Simulation summary

* amorphous In-Zn-O with In:Zn = 5:1, In atom (bonded to 5 O; 3.67 Å from the defect) at an O vacancy (charge +2; the missing O was bonded to 3 In; nearest metals In at 2.5 Å, In at 2.6 Å, In at 2.6 Å, In at 3.4 Å and In at 3.4 Å): HSE06 on r2SCAN geometries (remark: such values missed their lab check, which had only other elements; a learned potential made the glass) ¹¹⁵In quadrupolar coupling constant C_Q 178 MHz
* amorphous In-Zn-O with In:Zn = 2:1, In atom (bonded to 5 O; 3.68 Å from the defect) at interstitial H (charge +1; as a hydroxyl; nearest metals In at 2.6 Å, Zn at 2.6 Å, In at 2.7 Å, In at 2.7 Å and In at 3.0 Å): HSE06 on r2SCAN geometries (remark: such values missed their lab check, which had only other elements; a learned potential made the glass; includes a lasting rearrangement of the glass) ¹¹⁵In quadrupolar coupling constant C_Q 197 MHz
* amorphous phase of In-Ga-Zn-O with 2:3:1 cation stoichiometry, In atom (bonded to 5 O; to 6 O without the defect; 2.02 Å from the defect) at an O vacancy (charge +2; the missing O was bonded to 1 In, 2 Ga and 1 Zn; nearest metals In at 2.0 Å, Ga at 2.0 Å, Zn at 2.2 Å, Ga at 2.4 Å and Ga at 3.4 Å): HSE06 on r2SCAN geometries (remark: such values missed their lab check, which had only other elements; a learned potential made the glass; includes a lasting rearrangement of the glass; the sign means little, as η is near 1) ¹¹⁵In quadrupolar coupling constant C_Q 121 MHz
* amorphous phase of In-Ga-Zn-O with 3:1:1 cation stoichiometry, In atom (with a share of the trapped electrons; neighbours O at 2.06, 2.14 and 2.15 Å; nearest metal In at 2.80 Å; 5.17 Å from the defect) at interstitial H (charge -1; as a hydroxyl; nearest metals Zn at 2.3 Å, In at 2.4 Å, In at 2.5 Å, In at 3.0 Å and In at 3.2 Å): HSE06 on r2SCAN geometries (remark: such values missed their lab check, which had only other elements; a learned potential made the glass; it may ionize in a larger cell; metals trap two of the electrons, and in HSE06 such forms are almost never as stable as charge +1; the sign means little, as η is near 1) ¹¹⁵In quadrupolar coupling constant C_Q -309 MHz, asymmetry parameter of the nuclear quadrupole interaction 0.95
* amorphous In-Ga-O with In:Ga = 2:1, In atom (bonded to 6 O; 3.70 Å from the defect) at an O vacancy (charge +2; the missing O was bonded to 2 In and 1 Ga; nearest metals Ga at 2.6 Å, In at 2.6 Å, In at 2.8 Å, In at 3.2 Å and In at 3.4 Å): DFT (r2SCAN) (remark: such values missed their lab check, which had only other elements; a learned potential made the glass; includes a lasting rearrangement of the glass) ¹¹⁵In quadrupolar coupling constant C_Q 205 MHz, asymmetry parameter of the nuclear quadrupole interaction 0.63
* amorphous In-Ga-O with In:Ga = 3:1, In atom (bonded to 5 O at 2.09 to 2.22 Å) (the higher in coupling of 2 such), pristine structure from quench run 6: DFT (r2SCAN) (remark: such values missed their lab check, which had only other elements; a learned potential made the glass) ¹¹⁵In quadrupolar coupling constant C_Q 198 MHz, asymmetry parameter of the nuclear quadrupole interaction 0.72
* In₂O₃ in the amorphous state, In atom (bonded to 6 O; 2.05 Å from the defect) at an O vacancy (charge +2; the missing O was bonded to 3 In; nearest metals In at 2.1 Å, In at 2.2 Å, In at 2.4 Å, In at 2.8 Å and In at 3.3 Å): LAK on r2SCAN geometries (remark: such values missed their lab check, which had only other elements; a learned potential made the glass) ¹¹⁵In quadrupolar coupling constant C_Q -168 MHz
* amorphous phase of In-Ga-Zn-O with 4:1:1 cation stoichiometry, In atom (neighbours O at 2.13, 2.13, 2.18, 2.21 and 2.23 Å; H at 1.86 Å; nearest metal Ga at 3.13 Å; 1.86 Å from the defect) at an O vacancy with one H 4.1 Å away (charge -1; as H on metal; the missing O was bonded to 3 In and 1 Ga; the metals nearest to the vacant site are In at 1.6 Å, In at 1.7 Å, In at 2.5 Å, In at 3.3 Å and In at 3.4 Å): LAK on r2SCAN geometries (remark: such values missed their lab check, which had only other elements; a learned potential made the glass; it may ionize in a larger cell; metals trap two of the electrons, and in HSE06 such forms are almost never as stable as charge +1; the sign means little, as η is near 1) ¹¹⁵In quadrupolar coupling constant C_Q -115 MHz, asymmetry parameter of the nuclear quadrupole interaction 0.90